{"compound": "ZnNiAuSr", "space_group": "R3m", "method": "DFT (PBEsol)", "theoretical band gap [eV]": 0.0}
{"compound": "Li2TlGaTe4", "space_group": "I-4", "method": "SCAN+rVV10", "formation energy [eV/atom]": -0.6}
{"compound": "AuCs3I2", "space_group": "I4/mmm", "method": "rev-vdW-DF2", "volume [Å³/atom]": 56}
{"compound": "β-gallium(III) selenide", "system": "+0.8% biaxial strain in the (001) plane", "method": "DFT (PBEsol)", "remark": "without LO-TO splitting", "highest zone-center phonon [cm-1]": 277}
{"compound": "Al2Pt2LaSc", "space_group": "P-3m1", "method": "hybrid DFT (HSE06)", "theoretical band gap [eV]": 0.0}
{"compound": "W2VHf", "space_group": "F-43m", "system": "on the lattice of NbVW2", "method": "DFT (PBEsol)", "electron-phonon coupling constant λ": 0.545, "electrons' mean free path at 300 K [nm]": 5.239}
{"compound": "Zn2HfO4", "space_group": "Imma", "method": "DFT (PBEsol)", "hole mass (harmonic mean over directions) [m_e]": 1.442, "shear modulus (Hill average) [GPa]": 58.35, "Young's modulus (Hill average) [GPa]": 156.1, "Poisson's ratio (Hill average)": 0.338, "longitudinal speed of sound in a polycrystal [km/s]": 5.597}
{"compound": "HfBi2PbO6", "space_group": "R3", "method": "DFT (r2SCAN)", "volume [Å³/atom]": 16}